formula & symmetry & system & method & theoretical E$_g$^dir [eV] \\
\hline
PtS2 & P-3m1 & sheet, 5 layers & LDA (VWN) & 0.832 \\